Calculations on the reaction SiH2Cl2(g) → SiHCl2* + H* (dissociative adsorption) at the two atoms of one dimer (bare Si and bare Si) on clean Si(001)-2×1 with a single P atom immediately beneath the site (A = 2.36 nm² per surface cell) with transition-state theory on RPBE//r2SCAN+rVV10 (remark: r2SCAN+rVV10 missed its lab check on barriers) yield a log rate (base 10, s⁻¹ per free site) with the gas at 1 Torr as the initial state, at 400 °C of -2.9, a log rate (base 10, s⁻¹ per free site) with the gas at 1 Torr as the initial state, at 600 °C of -1.9, a log rate (base 10, s⁻¹ per free site) with the gas at 1 Torr as the initial state, at 800 °C of -1.3 and a log rate (base 10, s⁻¹ per free site) with the gas at 1 Torr as the initial state, at 1000 °C of -0.8.
Calculations on a C atom (bonded to H and 2 C, and to Ru of the surface; C-C 1.42 to 1.46 Å, C-surface Ru 2.36 Å) of intact adsorbed thiophene on Ru(0001), with a quarter layer of O in hcp hollows (2×2) (coverage 0.99 per nm²) with r2SCAN ΔSCF on r2SCAN+rVV10 geometries (remark: not checked against measurements; partly dissociated, with a bond stretched by over 18%; a bond of the surface opens) yield a core-level C 1s binding-energy shift (relative to C bonded to H and 2 C in gaseous thiophene, after adding the adsorbate-free surface's work function) of -0.80 eV, an initial-state part of the C 1s shift (relative to C bonded to H and 2 C in gaseous thiophene, after adding the adsorbate-free surface's work function) of 2.29 eV and a final-state (screening) part of the C 1s shift (relative to C bonded to H and 2 C in gaseous thiophene, after adding the adsorbate-free surface's work function) of -3.09 eV.
With GGA-PBEsol, we obtain for Zr$_{2}$Ni$_{2}$Sn (No. 127) (remark: not checked against measurements; the lattice has imaginary phonons at 295 K in one or more functionals) a specific Sharvin conductance, (001) plane of 0.723 ×10¹⁵ S/m², a specific Sharvin conductance, (100) plane of 0.331 ×10¹⁵ S/m², a specific Sharvin conductance, (110) plane of 0.315 ×10¹⁵ S/m², a specific Sharvin conductance, (101) plane of 0.663 ×10¹⁵ S/m², a specific Sharvin conductance, (111) plane of 0.618 ×10¹⁵ S/m² and an orientation-averaged ballistic conductance per unit area of 0.475 ×10¹⁵ S/m².
Calculations on a substitutional Pt impurity at the Mo site in Mo$_{3}$Si (No. 223) with r²SCAN (remark: not checked against measurements) yield a ΔE$_{f}$ relative to the most stable Pt site (Mo-rich limit set by E$_{f}$ = 0 for a native defect) of 2.92 eV, a ΔE$_{f}$ relative to the most stable Pt site (Si-rich limit set by E$_{f}$ = 0 for a native defect) of 0.00 eV and a defect formation energy relative to the lowest-energy Pt site, with chemical potentials halfway between their extremes of 0.97 eV.
Calculations on the reaction Ta-N + HF → Ta-F + H-N of one molecule with one Ta-N bond in glassy Ta$_{3}$N$_{5}$ (one typical site with d(Ta–N) = 2.16 Å, CN(attacked Ta) = 7 N, CN(leaving N) = 4 Ta, ∠Ta–N–Ta = 101°, 102° and 138° to this bond) with PBE0-D3(BJ) on r2SCAN+rVV10 geometries (remark: a learned potential made the glass) yield a theoretical band gap at Γ of the host cell before the molecule is added of 3.05 eV.
Calculations on interstitial H in the subsurface of Co/Si-terminated CoSi$_{2}$(110) (1.2 hydrogen atoms per nm², in the most stable of the sites lying up to 2.15 Å under the surface) with BEEF-vdW on rescaled rev-vdW-DF2 geometries (remark: the same calculation in rev-vdW-DF2 missed its lab check on pure metals) yield a H solution energy relative to half a gas-phase H$_{2}$ molecule (negative if exothermic) of 0.94 eV and an energy with respect to surface-adsorbed H of 1.05 eV.
Calculations on Si substitutional at the Mo site of freestanding single-layer MoSi$_{2}$N$_{4}$ with r2SCAN+rVV10 + spin-orbit coupling (remark: such values missed their lab check) yield a charge-state transition level (-/2-) referenced to the VBM of 1.70 eV, a charge-state transition level (-/2-) under the CBM of 0.21 eV and a defect level ε(-1/-2) with respect to the vacuum level of -3.78 eV.
With HSE, we obtain for P in an interstitial position in cristobalite-like GeSe$_{2}$ (No. 122) a nearest-neighbour P–Se distance, charge state +1 of 2.21 Å, a nearest-neighbour P–Se distance, charge state 0 of 2.15 Å and a nearest-neighbour P–Se distance, charge state -1 of 2.21 Å.
Calculations on Ti(NH$_{3}$)I$_{4}$(ads) on TiN(100) with N/Ti termination with rev-vdW-DF2 yield a minimum adsorbate–surface Ti–N distance of 2.10 Å, a minimum Ti-Ti bond length between adsorbate and surface of 3.16 Å, a minimum adsorbate–surface I–Ti distance of 2.87 Å, a length of the Ti–I bond in the adsorbed state of 2.83 Å, a length of the Ti–N bond in the adsorbed state of 2.34 Å and a length of the N–H bond in the adsorbed state of 1.02 Å.
Calculations on a vacuum-separated ZrO$_{2}$ ($\bar{1}$01) slab containing 8 cation layers and constructed from the monoclinic structure (space group P21/c) (3 NH$_{3}$ adsorbed on each surface per 35 Å² cell) with r2SCAN+rVV10 (remark: not checked against measurements; some molecules are loosely bound and turn easily; sensitive to the arrangement of H) yield an average bond length of NH$_{2}$ bonded to 2 cations on the surface with the higher vacuum level of 2.32 Å, a mean q$_{Bader}$ of NH$_{2}$ bound to 2 cations (face with higher E$_{vac}$) of -0.65 e, a mean Bader charge of NH3 bound to no cations (at the face with the higher vacuum level) of 0.01 e, an average bond length of NH$_{3}$ bonded to 1 cation on the surface with the higher vacuum level of 2.39 Å, an avg. Bader charge of 1-fold cation-coordinated NH$_{3}$ on the slab face with higher E$_{vac}$ of 0.06 e and a mean bond length of oxygen with 3 cation neighbours on the face of higher vacuum level E$_{vac}$ of 2.11 Å.
With GGA-PBEsol, we obtain for Hf on Ge's site in zinc-blende GeSi (F-43m) (ordered model, neutral, Hf relaxed off the site) (remark: from a small supercell, whose images affect the defect strongly) an interatomic distance from Hf to each of its 3 nearest Si among the neighbours of Hf and of its original site of 2.52 Å, a spring constant for stretching between hafnium and each of the 3 closest silicon atoms adjacent to it or to its initial position of 9.8 eV/Å², a d(Hf–Si) for the 4th closest Si atom among the neighbours of Hf and of its initial site of 2.81 Å, a Hf–Si stretching force constant for the 4th nearest Si among the neighbors of Hf and of its initial site of 3.2 eV/Å², an interatomic distance from Hf to each of its 3 nearest Ge among the neighbours of Hf and of its original site of 3.16 Å and a spring constant for stretching between hafnium and each of the 3 closest germanium atoms adjacent to it or to its initial position of 0.9 eV/Å².
With GGA-PBEsol, we obtain for the band of the Si-H stretch of SiH bonded to three Si (one mode per cell) at the reacting site before the step SiH2Cl2(g) → SiHCl2* + H* (at two bonded surface atoms (bare Ge and bare Ge)) on otherwise H-covered Si(110) (1.3 nm² cell) (remark: not checked against measurements; rough, from few k-points) an in-plane IR intensity per cell (x + y) of 48 km/mol.
Calculations on a 4-layer stack of H-MoTe2 in AbA BcB CaC AbA stacking (anion positions in capital letters, lowest atomic plane first) with r2SCAN+rVV10 (remark: not checked against measurements) yield an average electrostatic potential at the atoms of layer 2 relative to those of layer 1 (layers numbered from the bottom) of -44.9 mV, a net electron transfer from layer 1 to the overlying layer 2 of 1.45 ×10¹² cm⁻², an average electrostatic potential at the atoms of layer 3 relative to those of layer 2 (layers numbered from the bottom) of -53.0 mV, a net electron transfer from layer 2 to the overlying layer 3 of 1.57 ×10¹² cm⁻², an average electrostatic potential at the atoms of layer 4 relative to those of layer 3 (layers numbered from the bottom) of -57.3 mV and a net electron transfer from layer 3 to the overlying layer 4 of 1.64 ×10¹² cm⁻².
Calculations on a substitutional As impurity at the Si site in 3C-SiC (net charge +1 per defect, number density 1 x 10^20/cm^3, scattering by free charge carriers excluded) with PBEsol (partly with r2SCAN force constants) + T-matrix and Boltzmann transport (remark: the same calculation in r2SCAN missed its lab check on dopants that give free carriers; may not be converged in the phonon mesh) yield a LTC at 300 K with the defect modelled solely by its mass difference ΔM of 245 W/m·K.
With ωB97X-D3(BJ), we obtain for the gas-phase addition MoO2F2 + CH4 → Mo(CH3O)(OH)F2 a H–C distance in the product (broken bond) of 4.57 Å, a H-C Mayer BO (cleaved bond, product) of 0.00, a length of the newly formed H–O bond in the product of 0.97 Å, a MBO(H–O) for the new bond in the product of 0.94, a length of the newly formed C–O bond in the product of 1.43 Å and a MBO(C–O) for the new bond in the product of 0.86.
With transition-state theory on ωB97M-V//r2SCAN+rVV10, we obtain for the reaction O-H* + Ru(EtCp)2 → O-Ru(EtCp)* + EtCpH (Ru(EtCp)2 = bis(ethylcyclopentadienyl)ruthenium) at a full inhibitor layer of acetylacetone (enol) (bound by Hacac + OH* → C5H7O2* + H2O; 3.6 per nm²), less one molecule per cell, on amorphous Al$_{2}$O$_{3}$ film surface with an areal OH density of 7.2/nm² (1.11 nm² periodic slab, gas held at 10 Pa) (remark: not checked against measurements; one patch of a glass that a learned potential made; the separated products may be too high; the slab has a lower form; with estimated vibrations) an E$_{a}$,des of the gaseous product at 250 °C (Arrhenius) of 0.80 eV and a log10(k$_{des}$/s⁻¹) of the gaseous product at 250 °C of 12.5.
Calculations on an O atom (bonded to 2 In, 1 Ga and 1 Zn; 2.94 Å from the defect) at an O vacancy (charge 0; the missing O was bonded to 2 In, 1 Ga and 1 Zn; nearest metals Ga at 1.3 Å, In at 2.0 Å, In at 2.4 Å, Zn at 2.5 Å and In at 3.5 Å) in amorphous indium gallium zinc oxide with an atomic ratio of In:Ga:Zn = 4:1:1 with r²SCAN (remark: not checked against measurements; a learned potential made the glass; with the core hole its sign may differ) yield an O 1s binding energy shift in the initial-state approximation, relative to the O mean in the pristine film of 0.88 eV and an initial-state ΔBE(O 1s) vs. the same atom without the defect of 0.01 eV.
Calculations on an isolated V⁰–Pd⁰ atom pair (most stable electronic state found, E = 0 for the dissociated atoms) with scalar-relativistic ωB97M-V (remark: not checked against measurements) yield an interatomic potential energy U(r) at r = 1.2 Å of 42.52 eV, an interatomic potential energy U(r) at r = 1.3 Å of 25.40 eV, an interatomic potential energy U(r) at r = 1.4 Å of 14.90 eV, an interatomic potential energy U(r) at r = 1.5 Å of 8.554 eV, an interatomic potential energy U(r) at r = 1.6 Å of 4.745 eV and an interatomic potential energy U(r) at r = 1.8 Å of 0.617 eV.
With a collision-limit estimate on r2SCAN-D4//PBE0-D3(BJ), we obtain for the gas-phase reaction InH2(NEt2) → InH2 + NEt2 (remark: not checked against measurements) a log10 of the upper-bound first-order rate constant (s⁻¹) in the high-pressure limit at 200 °C of -7.8, a log10 of the upper-bound first-order rate constant (s⁻¹) in the high-pressure limit at 300 °C of -3.2 and a log10 of the upper-bound first-order rate constant (s⁻¹) in the high-pressure limit at 400 °C of -0.1.
With optB88-vdW//rev-vdW-DF2, we obtain for alpha-Pt$_{2}$Si (remark: not checked against measurements) a harmonic formation free energy at 200 °C of -0.636 eV/atom, a harmonic formation free energy at 300 °C of -0.636 eV/atom and a harmonic formation free energy at 400 °C of -0.635 eV/atom.
Calculations on atomic Cl adsorbed on amorphous HfO2 with 6.7 F per nm² (θ = 0.84 nm⁻²) with r2SCAN+rVV10 (remark: one small patch, and a learned potential made the glass; the surface is metastable, as it has a lower form) yield a surface deformation energy of 1.94 eV, an adsorbate-surface interaction energy relative to the deformed fragments of -3.34 eV, an E$_{ads}$,nl (nonlocal dispersion part of the adsorption energy) of -0.14 eV, a ΔE$_{ZPE}$ on adsorption of 0.03 eV and a maximum harmonic frequency of the adsorbate of 307 cm⁻¹.
Calculations on a Zn atom (bonded to 4 O; to 5 O without the defect; 2.53 Å from the defect) at an O vacancy (charge 0; the missing O was bonded to 2 Ga and 2 Zn; nearest metals Ga at 1.4 Å, Ga at 1.6 Å, Zn at 2.1 Å, Zn at 2.5 Å and Zn at 3.3 Å) in amorphous indium gallium zinc oxide with an atomic ratio of In:Ga:Zn = 1:3:6 with r²SCAN (remark: not checked against measurements; a learned potential made the glass; with the core hole its sign may differ) yield a Zn 1s binding energy shift in the initial-state approximation, relative to the Zn mean in the pristine film of -0.20 eV and an initial-state ΔBE(Zn 1s) vs. the same atom without the defect of 0.15 eV.
With r²SCAN, we obtain for the asymmetric 22.6° grain boundary (13 -11 3)/(7 13 -9) (Σ13) in fcc Rh a ΔV/A of 0.28 Å and a minimum Rh-Rh distance of 2.39 Å.
Calculations on tetrakis(tert-butoxo)hafnium adsorbed on amorphous Si3N4 with 4.3 NH2 and 4.3 NH per nm² (2.33 nm² cell, gas at 10 Pa) with transition-state theory on r2SCAN+rVV10 (remark: not checked against measurements; one patch of a glass that a learned potential made; the slab has a lower form) yield a log10 θ$_{mol}$,eq (fractional, non-reactive) at 250 °C of -6.5.